{"compound": "β-InSe", "space_group": "P63/mmc", "system": "sheet, 1 layer", "method": "PBE+D3(BJ)", "average nearest-neighbor distance [Å]": 2.663, "vertical distance between the top and bottom atoms [Å]": 5.390, "a [Å]": 4.027}
{"compound": "Ru3Co2NiAl6", "space_group": "P-3m1", "system": "(10-10) face, 7.1 Å thick layer", "method": "PBEsol", "average nearest-neighbor distance [Å]": 2.458, "slab thickness between the outermost nuclei [Å]": 5.969, "separation of the closest pair of atoms [Å]": 2.396}